Calculated properties

MnPdP (Pmmn), spins 90° spiral by PBEsol → magnetic moment 0.0 μB/atom
Ni$_3$Fe$_4$ (I4/mmm) by PBEsol → magnetic moment 1.8 μB/atom